First-principles data

Compound  Symmetry  Method  ρ_calc [g cm⁻³]  Decomposition energy ΔE_d (compound minus competing phases) [meV atom⁻¹]  Cohesive energy (E_coh) [eV/atom]  Total DOS at the Fermi energy [per eV per atom]
H1 Si1 Y2  Cmcm  DFT (r2SCAN)  4.33  90  4.53  0.49